## amorphous InGaZnO4 of low density (4.75 g/cm³), Zn atom (with a share of the trapped electrons; neighbours O at 1.91 Å; nearest metal Zn at 2.35 Å; 4.54 Å from the defect) at an O vacancy holding one H (charge -1; as H on metal; the missing O was bonded to 1 In, 2 Ga and 1 Zn; nearest metals Ga at 1.9 Å, Ga at 2.2 Å, In at 2.3 Å, Ga at 2.9 Å and Zn at 3.0 Å)
LAK ΔSCF on r2SCAN geometries results
remark: not checked against measurements; a learned potential made the glass; metals trap two of the electrons, and in HSE06 such forms are almost never as stable as charge +1; without the cell's charged background, about 0.2 eV higher per unit of positive charge
Zn 2p binding energy relative to the average for zinc in the defect-free film: 0.42 eV

## amorphous In-Ga-Zn oxide (In:Ga:Zn = 1:1:2), Zn atom (neighbours O at 1.90, 1.94, 1.95 and 2.10 Å; nearest metal Zn at 2.92 Å), defect-free, quenched sample 1
LAK ΔSCF on r2SCAN geometries results
remark: not checked against measurements; a learned potential made the glass
Zn 2p binding energy relative to the average for zinc in the defect-free film: 0.02 eV

## amorphous In-Zn oxide (In:Zn = 1:5), Zn atom (with a share of the trapped electrons; neighbours O at 1.89, 1.98 and 2.06 Å; nearest metal Zn at 2.46 Å; 2.44 Å from the defect) at interstitial H (charge -1; as a hydroxyl; nearest metals Zn at 2.4 Å, Zn at 2.5 Å, Zn at 2.5 Å, Zn at 2.5 Å and Zn at 2.6 Å)
r2SCAN ΔSCF results
remark: not checked against measurements; a learned potential made the glass; it may ionize in a larger cell; metals trap two of the electrons, and in HSE06 such forms are almost never as stable as charge +1; without the cell's charged background, about 0.2 eV higher per unit of positive charge
Zn 2p binding energy relative to the average for zinc in the defect-free film: -0.09 eV

## a-InZnO (In:Zn = 1:3), Zn atom (neighbours O at 1.97, 1.98 and 2.01 Å; H at 1.67 Å; nearest metal Zn at 2.69 Å; 1.67 Å from the defect) at interstitial H (charge -1; as H on metal; nearest metals Zn at 1.7 Å, Zn at 1.7 Å, Zn at 2.6 Å, Zn at 2.6 Å and Zn at 2.7 Å)
LAK ΔSCF on r2SCAN geometries results
remark: not checked against measurements; a learned potential made the glass; usually not the lowest form at this charge; without the cell's charged background, about 0.2 eV higher per unit of positive charge
Zn 2p binding energy relative to the average for zinc in the defect-free film: 0.06 eV

## amorphous Al2O3 on amorphous InGaZn4O7, Zn atom (bonded to 4 O at 1.92 to 2.15 Å; 6.9 Å into the amorphous InGaZn4O7 from the interface) in a stack
PBEsol ΔSCF on HSE06 geometries results
remark: atoms' shifts narrowly missed their lab check; one small model of the interface
Zn 2p chemical shift from the average binding energy in the bulk-like region of the amorphous InGaZn4O7: -0.27 eV
Zn 2p XPS shift (initial-state part, referenced to the average peak position inside the amorphous InGaZn4O7 film): -0.26 eV
final-state screening component of the Zn 2p XPS shift from the mean line in the bulk-like region of the amorphous InGaZn4O7: -0.01 eV

## a-InGaZnO (In:Ga:Zn = 1:1:4), Zn atom (neighbours O at 1.94, 1.99 and 2.01 Å; H at 1.67 Å; nearest metal Zn at 2.76 Å; 1.67 Å from the defect) at interstitial H (charge -1; as H on metal; nearest metals Zn at 1.7 Å, Zn at 1.7 Å, In at 2.8 Å, Ga at 3.0 Å and Zn at 3.4 Å)
HSE06 ΔSCF on r2SCAN geometries results
remark: not checked against measurements; a learned potential made the glass; usually not the lowest form at this charge; without the cell's charged background, about 0.2 eV higher per unit of positive charge
Zn 2p binding energy relative to the average for zinc in the defect-free film: 0.01 eV

## amorphous Ga-Zn oxide (Ga:Zn = 1:2), random atom, defect-free
LAK ΔSCF on r2SCAN geometries results
remark: not checked against measurements; a learned potential made the glass
lowest Zn 2p core-level shift among 4 sites, relative to the mean Zn 2p binding energy of the defect-free film: -0.08 eV
shift in Zn 2p core-electron binding energy (ΔCEBE) from the Zn average of the film without defects, maximum of 4 sites: 0.33 eV
intersite spread in the chemical shift of the Zn 2p photoelectron binding energy (1σ, 4 sites): 0.17 eV

## a-InGaZnO (In:Ga:Zn = 1:3:2), Zn atom (neighbours O at 1.94, 1.95 and 2.14 Å; H at 1.67 Å; nearest metal Ga at 3.02 Å; 1.67 Å from the defect) at an O vacancy holding one H (charge +1; as H on metal; the missing O was bonded to 1 In, 1 Ga and 2 Zn; nearest metals Ga at 1.8 Å, Zn at 1.9 Å, In at 2.4 Å, Zn at 2.6 Å and Ga at 3.6 Å)
HSE06 ΔSCF on r2SCAN geometries results
remark: not checked against measurements; a learned potential made the glass; without the cell's charged background, about 0.2 eV higher per unit of positive charge
Zn 2p binding energy relative to the average for zinc in the defect-free film: 0.31 eV

## amorphous In-Zn oxide (In:Zn = 1:1), Zn atom (neighbours O at 1.95, 2.00, 2.01 and 2.05 Å; nearest metal In at 3.00 Å), defect-free, quenched sample 2
r2SCAN ΔSCF results
remark: not checked against measurements; a learned potential made the glass
Zn 2p binding energy relative to the average for zinc in the defect-free film: 0.32 eV

## a-InGaZnO (In:Ga:Zn = 2:2:1), metal atom (of those within 4 Å) whose 1s level changes most at interstitial H (charge +1)
HSE06 ΔSCF on r2SCAN geometries results
remark: not checked against measurements; a learned potential made the glass; without the cell's charged background, about 0.2 eV higher per unit of positive charge; some sites include a lasting rearrangement of the glass
Zn 2p core-level binding energy shift relative to the Zn average in the defect-free film (maximum over 10 sites where the atom is Zn): 0.72 eV

## amorphous In-Ga-Zn oxide (In:Ga:Zn = 2:1:2), Zn atom (neighbours O at 2.02, 2.03 and 2.06 Å; H at 1.63 Å; nearest metal Zn at 2.97 Å; 1.63 Å from the defect) at interstitial H (charge -1; as H on metal; nearest metals Zn at 1.6 Å, Ga at 1.8 Å, In at 3.0 Å, Zn at 3.5 Å and In at 3.5 Å)
HSE06 ΔSCF on r2SCAN geometries results
remark: not checked against measurements; a learned potential made the glass; usually not the lowest form at this charge; includes a lasting rearrangement of the glass; without the cell's charged background, about 0.2 eV higher per unit of positive charge
Zn 2p binding energy relative to the average for zinc in the defect-free film: 0.34 eV

## model 2 of an amorphous SiO2 film on amorphous InGaZnO4, Zn atom (bonded to 4 O at 1.97 to 2.06 Å; 2.5 Å from the defect's centre; 2.1 Å into the amorphous InGaZnO4 from the interface) at interstitial H (charge +1; 0.1 Å into the amorphous InGaZnO4 from the interface) in a stack
r2SCAN ΔSCF on HSE06 geometries results
remark: atoms' shifts narrowly missed their lab check; one small model of the interface
EB − ⟨EB⟩ for Zn 2p (average taken inside the amorphous InGaZnO4 without the defect): 1.39 eV

## amorphous In-Ga-Zn oxide (In:Ga:Zn = 3:1:2), Zn atom (neighbours O at 1.97, 1.99 and 1.99 Å; H at 1.63 Å; nearest metal Zn at 2.84 Å; 1.63 Å from the defect) at interstitial H (charge -1; as H on metal; nearest metals Zn at 1.6 Å, Zn at 1.7 Å, Ga at 3.1 Å, In at 3.3 Å and In at 3.3 Å)
r2SCAN ΔSCF results
remark: not checked against measurements; a learned potential made the glass; usually not the lowest form at this charge; without the cell's charged background, about 0.2 eV higher per unit of positive charge
Zn 2p binding energy relative to the average for zinc in the defect-free film: -0.12 eV

## amorphous In-Ga-Zn oxide (In:Ga:Zn = 1:3:6), Zn atom (with a share of the trapped electrons; neighbours O at 2.00, 2.07 and 2.21 Å; nearest metal Zn at 2.58 Å; 1.59 Å from the defect) at an O vacancy (charge 0; the missing O was bonded to 1 Ga and 3 Zn; nearest metals Zn at 1.4 Å, Zn at 1.6 Å, Zn at 2.0 Å, Ga at 2.5 Å and Zn at 2.9 Å)
r2SCAN ΔSCF results
remark: not checked against measurements; a learned potential made the glass
Zn 2p binding energy relative to the average for zinc in the defect-free film: 0.08 eV

## wurtzite zinc(II) oxide (P63mc), gold on the zinc site, charge -1, atom: Zn with 4 O at 1.90 to 2.02 Å, 3.9 Å from the defect
HSE06 ΔSCF on r2SCAN geometries results
remark: such values missed their lab check, which had only other elements
ΔEB(Zn 2p) relative to the perfect crystal: -0.65 eV

## a-InGaZnO (In:Ga:Zn = 4:1:1), Zn atom (neighbours O at 1.91, 1.91 and 2.06 Å; H at 1.64 Å; nearest metal Ga at 3.01 Å; 1.64 Å from the defect) at an O vacancy holding one H (charge -1; as H on metal; the missing O was bonded to 3 In and 1 Zn; nearest metals Ga at 1.7 Å, In at 1.7 Å, In at 2.5 Å, In at 2.9 Å and Zn at 3.2 Å)
r2SCAN ΔSCF results
remark: not checked against measurements; a learned potential made the glass; metals trap two of the electrons, and in HSE06 such forms are almost never as stable as charge +1; without the cell's charged background, about 0.2 eV higher per unit of positive charge
Zn 2p binding energy relative to the average for zinc in the defect-free film: -0.33 eV